Computed values

scalar-relativistic Hartree-Fock run on Ti–Ge pair (neutral atoms, isolated), lowest state found, E(AB) − E(A) − E(B) (remark: not checked against measurements) finished: V(r = 0.6 Å) = 662.6 eV, V(r = 0.7 Å) = 396.2 eV, V(r = 0.8 Å) = 252.9 eV, V(r = 0.9 Å) = 165.5 eV, V(r = 1 Å) = 108.1 eV, V(r = 1.1 Å) = 70.86 eV
scalar-relativistic LDA run on Y–La pair (neutral atoms, isolated), lowest state found, E(AB) − E(A) − E(B) (remark: not checked against measurements) finished: V(r = 1.4 Å) = 52.28 eV, V(r = 1.5 Å) = 34.26 eV, V(r = 1.6 Å) = 22.10 eV, V(r = 1.8 Å) = 8.167 eV, V(r = 2 Å) = 1.280 eV, V(r = 2.2 Å) = -1.617 eV